Computed values

When CsKTe (No. 216) is calculated with r2SCAN+D3(BJ)-ATM, the mean electronic relative permittivity is 3.296, the long-wavelength refractive index (mean over directions) is 1.815 and the birefringence (extraordinary less ordinary index) is 0.000.